DFT results

r2SCAN+rVV10 predicts that a (210)-oriented rock-salt sodium bromide surface (space group Fm-3m) (top layer NaBr, then NaBr) has an outer atoms move out from slab middle (Na) of -0.13 Å and an outer atoms move out from slab middle (Br) of 0.06 Å.
r2SCAN predicts that a (201)-oriented tetragonal Ce2Pd2Cd surface (space group P4/mbm) (top layer a half layer of Cd, then Ce) has an outer atoms move out from slab middle (Cd) of -0.36 Å.
r2SCAN predicts that a (010)-oriented orthorhombic PrPt surface (space group Cmcm) (top layer Pr, then Pt) has an outer atoms move out from slab middle (Pr) of -0.06 Å.
r2SCAN gives the (100) surface of Ta2O5 (space group C2/m) (ending in O over TaO) an outer atoms move out from slab middle (O) of -0.16 Å.
r2SCAN+U predicts that a (110)-oriented cubic Sr2NiTeO6 surface (space group Fm-3m) (top layer 2 O, then Sr2NiTeO2) has an outer atoms move out from slab middle (O) of -0.15 Å.
r2SCAN+rVV10 gives the (111) surface of CrPS4 (space group C2/m) (ending in S over S and Cr) an outer atoms move out from slab middle (S) of -0.06 Å.
r2SCAN predicts that a (101)-oriented tetragonal ZrTi2Al4 surface (space group I4/mmm) (top layer 2 Al, then Ti) has an outer atoms move out from slab middle (Al) of -0.09 Å.
r2SCAN predicts that a (11-21)-oriented beta-divanadium nitride surface (space group P-31m) (top layer a half layer of N, then 3 V) has an outer atoms move out from slab middle (N) of -0.18 Å.
r2SCAN gives a (011)-oriented pseudobrookite-type aluminum titanate surface (top layer O, then TiO) an outer atoms move out from slab middle (O) of -0.14 Å.
r2SCAN gives a (100)-oriented tetragonal BaCuSeF surface (space group P4/nmm) (top layer BaCuSeF, then BaCuSeF) an outer atoms move out from slab middle (Ba) of -0.05 Å, an outer atoms move out from slab middle (Cu) of -0.71 Å, an outer atoms move out from slab middle (Se) of 0.06 Å and an outer atoms move out from slab middle (F) of 0.21 Å.
r2SCAN predicts that a (123)-oriented orthorhombic Sr3In11 surface (space group Immm) (top layer In, then In and 2 In) has an outer atoms move out from slab middle (In) of 0.03 Å.
r2SCAN gives a (010)-oriented monoclinic Ba4YPt3O12 surface (space group C2/m) (top layer 2 O, then 2 O and Ba4YPt3O4) an outer atoms move out from slab middle (O) of -0.21 Å.